Simulation summary

We ran r2SCAN+SOC on an Ag_Au center (site 2 of 5) in Au14ZnIn [P4/mmm] (1 in 28) and found that its density of electronic states g(E) within roughly 0.4 eV on either side of the Fermi level is 0.314 states/eV per atom.
We ran HSE on Zn2Hg2S3Se [Pm] and found that its volume is 23.5 A^3/atom.
When the (11-20) surface of LaLuO3 [P3m1] (7.5 Å film) is calculated with GGA-PBEsol, the electron affinity χ is 1.37 eV.
When BaH2O7Cl2 [C2/c] is calculated with DD-PBE0, the computed largest energy gap near the Fermi level is 9.606 eV and the computed E_LUMO − E_HOMO is 9.606 eV.